Simulation summary

compound  symmetry  system  method  remark  result
CH₂C* dissociation to CHC* + H* over the Ru/Si-terminated CsCl-type RuSi(110) slab  -  -  rev-vdW-DF2  this method missed its lab check  forward activation barrier from the adsorbed reactant 1.44 eV
beta-Si₃N₄  -  O–Ge defect pair (ON–GeSi), +1 charge state, on the 3-fold coordinated N site (N–Si = 1.73 Å)  r²SCAN  -  QTAIM charge of a single N atom 2.2 Å away from the defect centre -2.08 e; avg. Bader charge (2 N sites, 2.3 Å from defect center) -2.07 e; avg. Bader charge (2 Si sites, 2.4 Å from defect center) 3.12 e; QTAIM charge of a single N atom 2.8 Å away from the defect centre -2.33 e; avg. Bader charge (2 N sites, 3.0 Å from defect center) -2.33 e; QTAIM charge of a single Si atom 3.1 Å away from the defect centre 3.12 e
amorphous HfO₂ surface with an OH density of 6.7 nm⁻²  -  reaction O-H* + Hf(NMe2)4 → O-Hf(NMe2)3* + HNMe2 (Hf(NMe2)4 = tetrakis(dimethylamido)hafnium) at a full inhibitor layer of trimethoxy(phenyl)silane (bound by SiPh(OMe)3 + H* → SiC8H11O2* + CH4O; 2.5 per nm²), 1.19 nm² slab cell, gas phase at 10 Pa  transition-state theory on rev-vdW-DF2//r²SCAN+rVV10  not checked against measurements; from a constrained structure, not a true saddle; one patch of a glass that a learned potential made; with estimated vibrations  log k (base 10, k in s⁻¹) for the surface reaction from the adsorbed state at 250 °C -34.4
single W adatom on Mo(110) with Sn in a quarter of its top layer  -  -  r²SCAN+rVV10  the added element's arrangement is assumed  nearest Mo neighbor distance in the transition-state geometry of the most favorable hop 2.20 Å; vertical distance above the clean surface's outermost atom at the saddle of the minimum-barrier hop 1.42 Å; Bader charge at the transition state of the lowest-barrier hop -0.05 e; unsigned Hirshfeld spin moment of the adatom in the transition state for the easiest hop 1.07 μ_B
Ru(0001)-(2×2) with 0.25 ML of O in hcp sites  -  surface Ru atom (bonded to O and 9 Ru, and to C and Cr of the adsorbate; 1.0 Å below the adsorbate-free surface's top heavy atom; one of 2 alike) beside reacted Cr(CO)6 (split into C5CrO5 (on Ru) and CO (on Ru)), surface coverage 0.99 nm⁻²  r²SCAN+rVV10  other products may be lower  d(Ru–O) 2.04 Å; shortest Ru–Ru bond length 2.60 Å; upper end of the Ru–Ru bond-length range 2.84 Å; interatomic distance of the Ru-C bond (substrate to adsorbate) 2.32 Å; interatomic distance of the Ru-Cr bond (substrate to adsorbate) 2.70 Å
amorphous TiO₂ surface with an OH density of 4.1 nm⁻²  -  Hf(NO3)4 adsorbed, surface cell area 1.46 nm²  transition-state theory on optB88-vdW//r²SCAN+rVV10  not checked against measurements; one patch of a glass that a learned potential made  k_B T² d ln k_des/dT for molecular desorption at 250 °C 1.59 eV; log10(k_des/s⁻¹) for molecular desorption at 150 °C 1.0; log10(k_des/s⁻¹) for molecular desorption at 250 °C 4.7; log10(k_des/s⁻¹) for molecular desorption at 350 °C 7.1; log10(k_des/s⁻¹) for molecular desorption at 450 °C 8.9
Nb-N bond breaking by aqueous H₃PO₄ etchant on surface-oxidized Nb nitride (surface cluster model NbO(OH)₂-NHNbO(OH)₂)  -  pathway with the entering group first bound to the metal, at 1 M etchant with 3 more explicit waters  r²SCAN-D4/SMD//B3LYP-D4  this method missed its lab check; another path, with a much lower barrier, may be taken instead; the metal has fewer neighbors than in many solids, so may react far more easily than its film; the metal may hold too few waters; ωB97M-V's barriers on metals are below measured ones; forms with a further bridge, which can be much lower, were left out  activation free energy at 25 °C (largest rise from the reactants or any earlier minimum) 22.6 kJ mol⁻¹; log10 of the Eyring rate constant per bond (s⁻¹) at 25 °C and 1 M etchant 8.8
4H-SiC  P63mc  Be on C's site, on the 2a site with 4 Si neighbours at a mean 1.89 Å  HSE  -  closest beryllium–silicon distance, charge state 0 1.98 Å; Be dopant offset from the lattice site at q = 0 0.08 Å; closest beryllium–silicon distance, charge state -1 1.97 Å; Be dopant offset from the lattice site at q = -1 0.07 Å
one Fe atom on free-standing monolayer 1H-MoS2 with a 21.8° tilt boundary of pentagons and heptagons, with Mo-Mo bonds  -  -  HSE06+rVV10 on r²SCAN+rVV10 geometries  the same calculation in r2SCAN+rVV10 missed its lab check  E_b at the lowest-energy site, relative to the free atom (positive = bound) 4.05 eV; E_TS − E_free atom for penetration through the sheet -3.14 eV; most favorable site energy, adatom on the perfect sheet as reference -3.02 eV; energy difference between the penetration transition state and an adatom on the pristine sheet, positive if the transition state is higher -2.11 eV
bare (111) face of copper  -  reaction [C6H6N]* + Hf(OiPr)4 → OiPr* + [C6H6N]Hf(OiPr)3 (Hf(OiPr)4 = tetraisopropoxohafnium) at a full inhibitor layer of aniline (bound by aniline → C6H6N* + ½ H2; 5.4 per nm²), less one molecule per cell,, 1.48 nm² slab cell, gas phase at 10 Pa  transition-state theory on r²SCAN+rVV10  not checked against measurements; a surface atom is drawn up, over an unknown barrier; an inhibitor lifts off the surface, over an unknown barrier; from a constrained structure, not a true saddle; with estimated vibrations  log10 of the attempt frequency for reaction from the adsorbed state in s⁻¹ at 250 °C 11.9; log k (base 10, k in s⁻¹) for the surface reaction from the adsorbed state at 250 °C -16.8
amorphous SiO₂ surface with an OH density of 4.1 nm⁻²  -  reaction [C2H3O2]* + MoF6 → F* + [C2H3O2]MoF5 at a full inhibitor layer of acetic acid (bound by AcOH + OH* → C2H3O2* + H2O; 3.4 per nm²), 1.45 nm² slab cell, gas phase at 10 Pa  transition-state theory on rev-vdW-DF2//r²SCAN+rVV10  not checked against measurements; an unconfirmed saddle; one patch of a glass that a learned potential made; the separated products may be too high; the slab has a lower form; with estimated vibrations  log10 of the net rate per site in s⁻¹ at 250 °C, ignoring competing reactions -12.5; log10 of the net rate per site in s⁻¹ at 400 °C, ignoring competing reactions -10.0; log10 of the net rate per site in s⁻¹ at 550 °C, ignoring competing reactions -8.4
one extra H2O molecule (intact or dissociated into two OH groups) in amorphous In-Ga-Zn-O (In:Ga:Zn = 3:1:1)  -  at a site beside a void where it rests at charge 0 as two hydroxyls, with O bonded to In at 2.20 Å, In at 2.21 Å, In at 2.42 Å, and O bonded to Ga at 1.88 Å, In at 2.16 Å  DD-PBE0  a learned potential made the glass; not checked against measurements, and a related check on crystals missed; one site in one model  energy of two hydroxyls relative to the intact molecule -0.96 eV
clean TiN(100) surface  -  reaction [C2H6N]* + MoCp2H2 → H* + [C2H6N]MoH(C5H5)2 (MoCp2H2 = bis(cyclopentadienyl)dihydridomolybdenum) at a full inhibitor layer of bis(dimethylamino)dimethylsilane (bound by SiMe2(NMe2)2 → SiC4H12N* + C2H6N*; 1.1 per nm²), surface cell area 1.78 nm²  rev-vdW-DF2//r²SCAN+rVV10  not checked against measurements; from a constrained structure, not a true saddle; the true top may be higher  transition-state energy relative to the separated reactants 2.34 eV
Si(100) 2×1 with both atoms of every dimer bearing one H  -  etch step H2O2(g) → H2O (near the surface, with no covalent bond to it) + O (on its neighbour Si), with the surface's Si-Si parted (the first reaction of H2O2 near the C-Si dimer bond of (*Si)2(*SiH)CH; C in place of the reacting Si atom), 1.18 nm² supercell  r²SCAN+rVV10  this method missed its lab check on barriers; another bond may react more easily  E(TS) − E(adsorbed state) 0.56 eV; transition-state energy relative to the separated reactants 0.17 eV; energy barrier for the back reaction 2.37 eV; overall barrier height, max(E_j − E_i) for state j after state i 0.56 eV
amorphous In-Zn mixed oxide with a molar In-to-Zn ratio of 1:3  -  O atom (neighbours Zn at 1.91 Å (which has 4 O), Zn at 2.06 Å (5 O), Zn at 2.08 Å (4 O), In at 2.15 Å (5 O)), no defects, quench #1, broadening = 1 eV, energy calibrated to expt. ZnO peak  r²SCAN with half a core hole  such values missed their lab check; a learned potential made the glass  X-ray absorption onset E_onset at the O K edge (0.25 Mb criterion) 531.11 eV; E_centroid (O K-edge XAS, 528–548 eV) 538.75 eV; O K-edge NEXAFS peak position (1st of 4) 534.1 eV; absorption peak position E_peak at the O K edge (peak 2 of 4) 535.6 eV; O K-edge absorption peak energy (3rd of 4 peaks) 538.0 eV; O K-edge XAS peak position (4th of 4 peaks) 540.8 eV
epsilon-Cu₃Sn  Pmmn  a < b setting  RPBE  not checked against measurements  resistivity–mean free path product for transport along a, constant-λ approximation 10.0 ×10⁻¹⁶ Ω m²; ρλ along the b axis at constant λ 10.3 ×10⁻¹⁶ Ω m²; ρ₀λ product along c (constant mean free path approximation) 11.0 ×10⁻¹⁶ Ω m²; direction-averaged ρ₀λ product (constant mean free path approximation) 10.4 ×10⁻¹⁶ Ω m²
gas-phase dissociative electron attachment e⁻ + MoCl2(PMe3) → MoCl(PMe3) + Cl⁻  -  -  B2GP-PLYP-D3(BJ)//ωB97X-D3(BJ)  not checked against measurements  minimum energy thermochemically required for the reaction at 0 K 0.59 eV
gas-phase reaction Si(CH3)3(OCH3) + Si(NH2)4 → Si(CH3)3(NH2) + Si(NH2)3(OCH3)  -  second reactant: a molecular model of an amino group; surface modeled: silicon nitride  r²SCAN-D4//ωB97X-D3(BJ)  not checked against measurements; part of the path wasn't followed, so the barrier may be higher  ΔH‡(298 K) relative to separated reactants on the singlet surface 79.8 kJ mol⁻¹
wurtzite Al0.83Sc0.17N with In on 4.17% of the cation sites  -  stress-free, one quasi-random Al38Sc8In2N48 cell, lowest unconstrained path found for polarization reversal in 48 formula units  r²SCAN  not checked against measurements  ferroelectric switching barrier 76.0 meV per formula unit
Au adatom on a free-standing 1H-WS₂ monolayer with a nearest-neighbour S divacancy in the top layer  -  as adsorbed, incident from above, supercell with 79 atoms in the sheet  r²SCAN+rVV10  -  highest occupied eigenvalue aligned to the electrostatic vacuum potential on the atom's side -4.86 eV; absolute LUMO level on the vacuum scale, atom side -4.51 eV
the gas-phase reaction SnMe3(OH) → SnMe3 + OH  -  -  ωB97M-V//PBE0-D3(BJ)  not checked against measurements  BDE at 298 K 398.6 kJ mol⁻¹; G(products) − G(reactants) at 298 K and 1 bar 357 kJ mol⁻¹; G(products) − G(reactants) at 500 K and 1 bar 328 kJ mol⁻¹; G(products) − G(reactants) at 700 K and 1 bar 300 kJ mol⁻¹
2H-AlN  -  Zn substituting for Al (ZnAl), μ_i = μ_i(pure element) for every species  rev-vdW-DF2 with HSE06 band edges  not checked against measurements  formation energy (E_F = E_g/2) 3.21 eV; equilibrium charge state for a mid-gap Fermi level -1 e
the reaction H2* → 2 H* on Si-terminated CoSi2(111) precovered with 2.0 Co(Cp) per nm²  -  1.49 nm² cell  harmonic transition-state theory on optB88-vdW//rev-vdW-DF2  the same calculation in rev-vdW-DF2 missed its lab check on clean surfaces' barriers  base-10 logarithm of the forward reaction rate constant in s⁻¹ at 200 °C 0.7; base-10 logarithm of the forward reaction rate constant in s⁻¹ at 300 °C 2.5; base-10 logarithm of the forward reaction rate constant in s⁻¹ at 400 °C 3.8; log10(k_rev/s⁻¹) at 300 °C, per site at unit coverages 2.2; log10 of the reactive uptake coefficient at 300 °C, excluding site blocking by the layer -9.9
amorphous InGaZnO₄ (a-InGaZnO₄)  -  Ga atom (neighbours O at 1.86, 1.87, 1.99 and 2.02 Å; H at 1.65 Å; nearest metal Zn at 2.93 Å; 1.65 Å from the defect) at an O vacancy holding one H (charge -1; as H on metal; the missing O was bonded to 3 In and 1 Ga; nearest metals Ga at 2.0 Å, Ga at 2.2 Å, In at 2.3 Å, In at 2.3 Å and In at 2.9 Å)  LAK on r²SCAN geometries  such values missed their lab check; a learned potential made the glass; metals trap two of the electrons, and in HSE06 such forms are almost never as stable as charge +1; includes a lasting rearrangement of the glass  nuclear quadrupole coupling constant C_Q of ⁷¹Ga -24.5 MHz; electric-field-gradient (EFG) asymmetry η 0.65